| Formula | Space group | Method | Computed direct band gap [eV] |
|---|---|---|---|
| trigonal LaSbIn2O6 | No. 164 | DFT-PBE | 2.374 |